Calculated properties

DFT (LDA) predicts that MgTlH3 (space group Pm-3m) (remark: doubtful: it includes the strain energy of another functional's geometry) has a ΔHf of -0.02 eV atom⁻¹.